Computed values

| Formula | Symmetry | Case | Method | Remark | Result |
|---|---|---|---|---|---|
| Mo₃Si | No. 223 | one H atom captured by the Si monovacancy, H adjacent to 3 Mo | r²SCAN | - | H LVM energy (lowest of 3 modes, fixed host) 104 meV; energy quantum of the second-highest of the three localised hydrogen vibrations with the host held fixed 104 meV; highest vibrational mode energy ħω of H (host atoms fixed) 116 meV |
| TaN | No. 189 | Hᵢ, energetically preferred site, H with 4 Ta and 6 N neighbors | r²SCAN | - | H LVM energy (lowest of 3 modes, fixed host) 145 meV; energy quantum of the second-highest of the three localised hydrogen vibrations with the host held fixed 150 meV; highest vibrational mode energy ħω of H (host atoms fixed) 185 meV |
| TaC | No. 225 | hydrogen hopping between interstitial positions, highest saddle point along the three-dimensional migration path, H adjacent to 1 C and 3 Ta | r²SCAN | - | lower vibrational energy ħω of H perpendicular to the migration path (host atoms fixed) 162 meV; upper local-mode energy ħω_⊥ of hydrogen transverse to the path (frozen host) 162 meV |
| Ti | P63/mmc | interstitial H, another low site, H next to 4 Ti, 1.76 Å from the nearest ideal Ti site | r²SCAN | - | H LVM energy (lowest of 3 modes, fixed host) 128 meV; energy quantum of the second-highest of the three localised hydrogen vibrations with the host held fixed 178 meV; highest vibrational mode energy ħω of H (host atoms fixed) 178 meV |
| AuAl₂ | No. 225 | one H atom captured by the Al monovacancy, H with 1 Au and 1 Al neighbors | r²SCAN | - | H LVM energy (lowest of 3 modes, fixed host) 57 meV; energy quantum of the second-highest of the three localised hydrogen vibrations with the host held fixed 112 meV; highest vibrational mode energy ħω of H (host atoms fixed) 151 meV |
| Rh | No. 225 | hydrogen hopping between interstitial positions, rate-limiting transition state for 3D diffusion, H adjacent to 3 Rh | r²SCAN | - | lower vibrational energy ħω of H perpendicular to the migration path (host atoms fixed) 198 meV; upper local-mode energy ħω_⊥ of hydrogen transverse to the path (frozen host) 198 meV |
| TiAl₃ | No. 139 | Hᵢ, a further low-energy site, H surrounded by 3 Al and 2 Ti, offset 1.72 Å from the closest undisplaced Al position | r²SCAN | - | H LVM energy (lowest of 3 modes, fixed host) 74 meV; energy quantum of the second-highest of the three localised hydrogen vibrations with the host held fixed 112 meV; highest vibrational mode energy ħω of H (host atoms fixed) 172 meV |
| RuAl | No. 221 | Hᵢ, energetically preferred site, H with 2 Ru and 2 Al neighbors | r²SCAN | - | H LVM energy (lowest of 3 modes, fixed host) 132 meV; energy quantum of the second-highest of the three localised hydrogen vibrations with the host held fixed 134 meV; highest vibrational mode energy ħω of H (host atoms fixed) 227 meV |
| RuTi | No. 221 | Hᵢ, energetically preferred site, H with 2 Ru and 2 Ti neighbors | r²SCAN | - | H LVM energy (lowest of 3 modes, fixed host) 95 meV; energy quantum of the second-highest of the three localised hydrogen vibrations with the host held fixed 104 meV; highest vibrational mode energy ħω of H (host atoms fixed) 259 meV |
| Ni | No. 225 | Hᵢ, FM order, global-minimum site, CN(H–Ni) = 6 | RPBE | - | H LVM energy (lowest of 3 modes, fixed host) 94 meV; energy quantum of the second-highest of the three localised hydrogen vibrations with the host held fixed 94 meV; highest vibrational mode energy ħω of H (host atoms fixed) 94 meV |
| VSi₂ | No. 180 | one H atom captured by the V monovacancy, H with 1 V and 2 Si neighbors | r²SCAN | - | H LVM energy (lowest of 3 modes, fixed host) 89 meV; energy quantum of the second-highest of the three localised hydrogen vibrations with the host held fixed 109 meV; highest vibrational mode energy ħω of H (host atoms fixed) 182 meV |
| Mo₃Al | No. 223 | one H atom captured by the Mo monovacancy, H with 3 Mo and 1 Al neighbors | r²SCAN | - | H LVM energy (lowest of 3 modes, fixed host) 113 meV; energy quantum of the second-highest of the three localised hydrogen vibrations with the host held fixed 113 meV; highest vibrational mode energy ħω of H (host atoms fixed) 165 meV |
| ScAl | Pm-3m | interstitial H, most stable site, H next to 2 Al and 4 Sc | r²SCAN | - | H LVM energy (lowest of 3 modes, fixed host) 84 meV; energy quantum of the second-highest of the three localised hydrogen vibrations with the host held fixed 84 meV; highest vibrational mode energy ħω of H (host atoms fixed) 116 meV |
| Re | No. 194 | hydrogen hopping between interstitial positions, highest saddle point on the [001] migration path, H adjacent to 3 Re | r²SCAN | - | lower vibrational energy ħω of H perpendicular to the migration path (host atoms fixed) 247 meV; upper local-mode energy ħω_⊥ of hydrogen transverse to the path (frozen host) 247 meV |
| RhAl | No. 221 | Hᵢ, H at its preferred site, with 2 Rh in its coordination shell | r²SCAN | - | H LVM energy (lowest of 3 modes, fixed host) 46 meV; energy quantum of the second-highest of the three localised hydrogen vibrations with the host held fixed 46 meV; highest vibrational mode energy ħω of H (host atoms fixed) 256 meV |
| Ta₂N | No. 162 | one H atom captured by the Ta monovacancy, H with 3 Ta and 1 N neighbors | r²SCAN | - | H LVM energy (lowest of 3 modes, fixed host) 116 meV; energy quantum of the second-highest of the three localised hydrogen vibrations with the host held fixed 126 meV; highest vibrational mode energy ħω of H (host atoms fixed) 177 meV |
| HfN | No. 225 | one H atom captured by the N monovacancy, H adjacent to 6 Hf | r²SCAN | - | H LVM energy (lowest of 3 modes, fixed host) 91 meV; energy quantum of the second-highest of the three localised hydrogen vibrations with the host held fixed 91 meV; highest vibrational mode energy ħω of H (host atoms fixed) 91 meV |
| Pt | Fm-3m | interstitial H, another low site, H next to 3 Pt, 1.71 Å from the nearest ideal Pt site | r²SCAN | run without spin, though r2SCAN would give the crystal moments | H LVM energy (lowest of 3 modes, fixed host) 75 meV; energy quantum of the second-highest of the three localised hydrogen vibrations with the host held fixed 114 meV; highest vibrational mode energy ħω of H (host atoms fixed) 114 meV |
| V₂AlC | No. 194 | hydrogen hopping between interstitial positions, rate-limiting transition state for 3D diffusion, H adjacent to 1 C | r²SCAN | - | lower vibrational energy ħω of H perpendicular to the migration path (host atoms fixed) 244 meV; upper local-mode energy ħω_⊥ of hydrogen transverse to the path (frozen host) 288 meV |
| W | No. 223 | Hᵢ, alternative low-energy site, H coordinated by 4 W, 1.79 Å from the nearest ideal W position | r²SCAN | - | H LVM energy (lowest of 3 modes, fixed host) 145 meV; energy quantum of the second-highest of the three localised hydrogen vibrations with the host held fixed 145 meV; highest vibrational mode energy ħω of H (host atoms fixed) 203 meV |
| Ir | No. 225 | Hᵢ, H at its preferred site, with 6 Ir in its coordination shell | r²SCAN | - | H LVM energy (lowest of 3 modes, fixed host) 57 meV; energy quantum of the second-highest of the three localised hydrogen vibrations with the host held fixed 57 meV; highest vibrational mode energy ħω of H (host atoms fixed) 57 meV |
| IrSi | Pnma | interstitial H, another low site, H next to 3 Ir and 2 Si, 1.75 Å from the nearest ideal Ir site | r²SCAN | - | H LVM energy (lowest of 3 modes, fixed host) 48 meV; energy quantum of the second-highest of the three localised hydrogen vibrations with the host held fixed 91 meV; highest vibrational mode energy ħω of H (host atoms fixed) 94 meV |
| VN | P-6m2 | H trapped at a vacancy of N, H next to 6 V and 8 N | r²SCAN | - | H LVM energy (lowest of 3 modes, fixed host) 110 meV; energy quantum of the second-highest of the three localised hydrogen vibrations with the host held fixed 110 meV; highest vibrational mode energy ħω of H (host atoms fixed) 122 meV |
| Ti2AlN | P63/mmc | interstitial H, most stable site without zero-point energy, H next to 1 Al and 3 Ti | r²SCAN | - | H LVM energy (lowest of 3 modes, fixed host) 163 meV; energy quantum of the second-highest of the three localised hydrogen vibrations with the host held fixed 163 meV; highest vibrational mode energy ħω of H (host atoms fixed) 187 meV |
| TiAlN₂ | No. 141 | one H atom captured by the N monovacancy, H with 3 Ti and 3 Al neighbors | r²SCAN | - | H LVM energy (lowest of 3 modes, fixed host) 82 meV; energy quantum of the second-highest of the three localised hydrogen vibrations with the host held fixed 93 meV; highest vibrational mode energy ħω of H (host atoms fixed) 148 meV |
| RhSi | No. 62 | Hᵢ, a further low-energy site, H surrounded by 2 Rh and 2 Si, offset 1.55 Å from the closest undisplaced Rh position | r²SCAN | - | H LVM energy (lowest of 3 modes, fixed host) 30 meV; energy quantum of the second-highest of the three localised hydrogen vibrations with the host held fixed 101 meV; highest vibrational mode energy ħω of H (host atoms fixed) 198 meV |
| Ta₂C | No. 164 | hydrogen hopping between interstitial positions, rate-limiting transition state for 3D diffusion, H adjacent to 1 C | r²SCAN | - | lower vibrational energy ħω of H perpendicular to the migration path (host atoms fixed) 265 meV; upper local-mode energy ħω_⊥ of hydrogen transverse to the path (frozen host) 274 meV |
| NbC | Fm-3m | H migration by the interstitial mechanism, at the highest saddle for diffusion in three dimensions, H next to 4 C and 3 Nb | r²SCAN | - | lower vibrational energy ħω of H perpendicular to the migration path (host atoms fixed) 153 meV; upper local-mode energy ħω_⊥ of hydrogen transverse to the path (frozen host) 153 meV |
| ZrB₂ | No. 191 | one H atom captured by the B monovacancy, H adjacent to 1 B | r²SCAN | - | H LVM energy (lowest of 3 modes, fixed host) 53 meV; energy quantum of the second-highest of the three localised hydrogen vibrations with the host held fixed 97 meV; highest vibrational mode energy ħω of H (host atoms fixed) 240 meV |
| W₂C | No. 162 | Hᵢ, a further low-energy position, kick-out configuration with H in place of C and host C off its regular sites, H neighboring 6 W and lying 0.42 Å off the closest ideal C site | r²SCAN | - | H LVM energy (lowest of 3 modes, fixed host) 91 meV; energy quantum of the second-highest of the three localised hydrogen vibrations with the host held fixed 147 meV; highest vibrational mode energy ħω of H (host atoms fixed) 147 meV |
| Ti2AlC | P63/mmc | interstitial H, most stable site, H next to 1 Al and 3 Ti | r²SCAN | - | H LVM energy (lowest of 3 modes, fixed host) 148 meV; energy quantum of the second-highest of the three localised hydrogen vibrations with the host held fixed 148 meV; highest vibrational mode energy ħω of H (host atoms fixed) 182 meV |
| V2N | P-31m | H migration by the interstitial mechanism, at the highest saddle for diffusion within the (001) plane, H next to 3 V | r²SCAN | - | lower vibrational energy ħω of H perpendicular to the migration path (host atoms fixed) 179 meV; upper local-mode energy ħω_⊥ of hydrogen transverse to the path (frozen host) 269 meV |